[r2SCAN] substitutional Ge_(1−x)C_x (Fd-3m, x = 3.12%, [C] = 1.4×10²¹ cm⁻³), periodic charge-neutral doping, pristine r2SCAN lattice constants, SOC not included, using the L-valley conduction band edge (remark: not checked against measurements; the doped cell is a semimetal): host-core-aligned shift of the valence band maximum (VBM) with doping = -0.046 eV, spectral weight retained by the valence band edge = 93 %, C contribution to the valence band maximum = 2.6 %, dopant-induced CB edge shift (host-core reference) = -0.166 eV, Bloch character retained by the conduction band edge = 90 %, proportion of the CBM wavefunction residing on C = 2.5 %
[RPBE//rev-vdW-DF2] *CCH₂CH₂CCCHCHC + *O → *CCHCH₂CCCHCHC + *OH on Ru(0001): activation energy relative to the separately adsorbed reactants = 1.75 eV